compound	symmetry	system	method	remark	result
Sr-Mg-Pt-Cd compound SrMg₂PtCd	I4mm, no. 107	-	HSE06	-	DOS within ~0.2 eV of E_F 0.443 states/eV per atom
Sr-Mg-Zn compound SrMgZn₂	R3̄m, no. 166	-	PBEsol	-	DOS within ~0.2 eV of E_F 0.580 states/eV per atom; Fermi-surface average of v_F 5.460 10⁵ m/s; G_VRH 17.13 GPa; polycrystalline Young's modulus (Hill) 44.38 GPa; single-crystal elastic constant C11 79.80 GPa; single-crystal elastic constant C12 30.32 GPa
LuIr	P63/mmc	+1.2% uniaxial strain along [0001]	r²SCAN	-	DOS within ~0.2 eV of E_F 0.903 states/eV per atom; Fermi-surface average of v_F 3.445 10⁵ m/s; ΔE vs. the undeformed cell 0.585 meV atom⁻¹; uniaxial stress (tension positive) 0.790 GPa
Os-Ga compound OsGa	Pm3̄m, no. 221	-	r2SCAN+SOC	-	DOS within ~0.2 eV of E_F 0.680 states/eV per atom
Mg2HfZn3	P4/mmm	-	PBEsol	-	DOS within ~0.2 eV of E_F 0.380 states/eV per atom; G_VRH 44.68 GPa; polycrystalline Young's modulus (Hill) 111.3 GPa; single-crystal elastic constant C11 111.2 GPa; single-crystal elastic constant C12 59.60 GPa; single-crystal elastic constant C13 55.43 GPa
Ga4BP4Sb	R3m	at 9 GPa	HSE12s	-	DOS within ~0.2 eV of E_F 0.090 states/eV per atom
Yb-Hg-Sn compound YbHgSn	P6₃mc, no. 186	-2% biaxial strain in the (0001) plane	HSE06	doubtful	DOS within ~0.2 eV of E_F 0.108 states/eV per atom
calcium gold antimonide (CaAuSb)	P6₃mc, no. 186	-1.2% uniaxial strain along [1-100]	revTPSS	-	DOS within ~0.2 eV of E_F 0.121 states/eV per atom
barium magnesium oxide (Ba₃MgO)	Pm3̄m, no. 221	-	HSE06	-	DOS within ~0.2 eV of E_F 0.778 states/eV per atom
Ti-Ir compound TiIr₇	Fm3̄m, no. 225	+2% biaxial strain in the (001) plane	optB88-vdW	-	DOS within ~0.2 eV of E_F 0.700 states/eV per atom; ΔE vs. the undeformed cell 18.32 meV atom⁻¹; ⟨σ_∥⟩ (tension positive) 9.754 GPa
Zr-Au-Ga compound Zr₃Au₂Ga	P4/mmm, no. 123	-	HSE06	-	DOS within ~0.2 eV of E_F 0.651 states/eV per atom; single-crystal elastic constant C11 125.4 GPa; single-crystal elastic constant C12 133.9 GPa; single-crystal elastic constant C13 113.5 GPa; single-crystal elastic constant C33 199.2 GPa; single-crystal elastic constant C44 80.13 GPa
Ti2PtIn	P4/mmm	-	PBEsol	-	DOS within ~0.2 eV of E_F 1.113 states/eV per atom; Fermi-surface average of v_F 3.421 10⁵ m/s; G_VRH 50.95 GPa; polycrystalline Young's modulus (Hill) 137.8 GPa; single-crystal elastic constant C11 189.4 GPa; single-crystal elastic constant C12 140.1 GPa
As1 Cu3 S4	P4̄3m, no. 215	-1% uniaxial strain along [110]	LDA	-	DOS within ~0.2 eV of E_F 0.314 states/eV per atom
Sr-Zn-Sn compound SrZnSn₃	I4mm, no. 107	-	r²SCAN	-	DOS within ~0.2 eV of E_F 0.341 states/eV per atom; ħω_p (directional average) 6.156 eV; orientation-averaged ρλ product 15.02 10⁻¹⁶ Ω m²
AgTaWMo	Pm	-	HSE12s	-	DOS within ~0.2 eV of E_F 0.684 states/eV per atom; Fermi-surface average of v_F 3.830 10⁵ m/s
La-Cu-Sn compound LaCuSn₃	I4mm, no. 107	-	PBEsol	-	DOS within ~0.2 eV of E_F 0.467 states/eV per atom; ħω_p (directional average) 5.140 eV; intraband plasma energy for polarisation parallel to the basal plane 5.974 eV; bare c-axis plasma frequency ω_p,c 2.806 eV; orientation-averaged ρλ product 14.94 10⁻¹⁶ Ω m²; bulk resistivity × MFP, basal plane 11.49 10⁻¹⁶ Ω m²
Ta-Nb-Pt compound Ta₃Nb₅Pt₂	Amm2, no. 38	+2.4% shear strain between [010] and [100]	HISS	-	DOS within ~0.2 eV of E_F 0.775 states/eV per atom; ΔE vs. the undeformed cell 1.539 meV atom⁻¹; τ 1.094 GPa
Gd-Pt-Al compound GdPt₅Al₂	I4/mmm, no. 139	-	HSE06	-	DOS within ~0.2 eV of E_F 0.182 states/eV per atom; spin polarization P close to the Fermi level -5.81 %; G_VRH 73.84 GPa; polycrystalline Young's modulus (Hill) 195.5 GPa; single-crystal elastic constant C11 269.2 GPa; single-crystal elastic constant C12 148.5 GPa
Al1 In1 La2 O2 Sr4	I4/mmm, no. 139	-	HSE06	-	DOS within ~0.2 eV of E_F 0.127 states/eV per atom; G_VRH 38.49 GPa; polycrystalline Young's modulus (Hill) 92.73 GPa; single-crystal elastic constant C11 99.36 GPa; single-crystal elastic constant C12 20.05 GPa; single-crystal elastic constant C13 33.63 GPa
Mg-Pd compound MgPd₅	P6̄2m, no. 189	on the lattice of RuPd5	HSEsol	-	DOS within ~0.2 eV of E_F 0.709 states/eV per atom
Sr2Zn2GeSn	P-6m2	-	optB88-vdW	-	DOS within ~0.2 eV of E_F 0.220 states/eV per atom
Sc-Ir-Fe-Ga compound ScIrFeGa	F4̄3m, no. 216	-	BEEF-vdW	-	DOS within ~0.2 eV of E_F 1.190 states/eV per atom; Fermi-surface average of v_F 1.669 10⁵ m/s; spin polarization P close to the Fermi level -83.59 %; G_VRH 63.17 GPa; polycrystalline Young's modulus (Hill) 167.1 GPa; single-crystal elastic constant C11 215.0 GPa
Ti5Ir4Al	P4/mmm	-	r²SCAN	-	DOS within ~0.2 eV of E_F 0.964 states/eV per atom
Ti-Ta-Cu compound Ti₂TaCu	P4/mmm, no. 123	-	optB88-vdW	-	DOS within ~0.2 eV of E_F 1.269 states/eV per atom; Fermi-surface average of v_F 3.066 10⁵ m/s